DFT results

crystal	case	method	remark	result
the aqueous oxidation of the Si-H bond of Si-H on the dimer of a nine-atom cage cut from Si(100) and capped with H (a cluster model of silicon) by ClO⁻	3 further explicit waters, etchant at 1 mol/L, multistep oxidation	ωB97M-V/C-PCM//B3LYP-D4	this method missed its lab check	ΔG(separated reactants → reactant complex) at 25 °C 37.1 kJ/mol; G<sub>rel</sub> of the 1st TS (forming Si–O bond, 25 °C, zero at separated reactants) 44.0 kJ/mol; G<sub>rel</sub> of the intermediate (adduct, 25 °C, separated reactants as reference) 41.3 kJ/mol; free energy of the second transition state with respect to the isolated reactants, H–O bond making, Si–H bond breaking and O–Cl bond breaking, 25 °C 87.9 kJ/mol; G<sub>rel</sub> of the product complex (25 °C, reference: infinitely separated reactants) -365.5 kJ/mol
adsorbate-free wurtzite-type ZnO(10-10)	surface Zn atom (bonded to 3 O, and to N of the adsorbate; 0.3 Å above the adsorbate-free surface's top heavy atom) beside the adsorbed product of the step SiH2(NEt2)2 → SiH2(NEt2)* + NEt2*, 0.75 nm⁻² coverage	HSE06 ΔSCF on r2SCAN+rVV10 geometries	its lab check passed, but had no case like this; its calibration, in a metal, may not carry over; the product may have lower forms	Zn 2p3/2 core ionization energy (relative to the vacuum level of the surface with no adsorbate, calibrated using one experimental peak) 1027.13 eV
Si(100)-(2×1), with one H on each dimer atom	band of the bend of SiH bonded to three Si (8 modes per cell) at the reacting site after the step Si-H* + MoOCl4 → Si-MoOCl3* + HCl, 1.2 nm² cell	PBEsol	not checked against measurements; the product may have lower forms	infrared intensity I<sub>⊥</sub> (per cell, field perpendicular to the surface plane) 0.2 km/mol
a parallel bilayer of GaSe sliding from AbbA BccB to AbbA CaaC stacking	at -4% biaxial strain, sites lettered from the bottom, anions in capitals	rev-vdW-DF2	not checked against measurements; sensitive to the choice of valence shells	shear domain-wall energy per unit length in the FK model 0.644 eV/nm; FK-model line energy of a tensile stacking boundary 1.079 eV/nm; tensile DW width (FK model) 8.07 nm
W(CH3)6 adsorbed on Si-terminated tetragonal WSi2(112) precovered with 18.5 W per nm²	1.24 nm² cell	optB88-vdW//rev-vdW-DF2	the same calculation in rev-vdW-DF2 missed its lab check on clean surfaces; an adsorbed state may be short-lived; it may split as it lands; the layer is metastable; it binds differently on the clean surface	change in adsorbate binding energy from the clean surface (positive = weakened, negative = strengthened) -3.35 eV
Cu in place of one N atom 2.1 Å below the TiN(100) surface	-	RPBE on rescaled rev-vdW-DF2 geometries	the same calculation in rev-vdW-DF2 missed its lab check on pure metals	substitution energy E<sub>sub</sub>, Cu on N site, μ_Cu = μ(bulk Cu), μ_N = μ(NH<sub>3</sub>, gas) − 3/2 μ(H<sub>2</sub>) 4.94 eV
α-cristobalite SiO<sub>2</sub>(101) with a single-silanol density of 4.9 nm⁻²	band of the O-H stretch of hydrogen-bonded OH bonded to Hf and Si (one mode per cell) at the reacting site before the step O-HfCl3* + O → O-HfOCl2* + Cl (earlier: HfCl4 binds at O-H and loses Cl as HCl), simulation cell of 1.6 nm²	r2SCAN+rVV10	not checked against measurements	infrared intensity I<sub>⊥</sub> (per cell, field perpendicular to the surface plane) 0.2 km/mol
bare WC(0001), ending in W	ordered monolayer of the amine C10H6F17N (R-NH2 → RNH2*, R = 1H,1H,2H,2H-perfluorodecyl), 3.42 molecules per nm², 1 per cell	rev-vdW-DF2	this kind of calculation missed its lab check; such tilts were far too large	inclination of the molecular tails to the surface normal 32 deg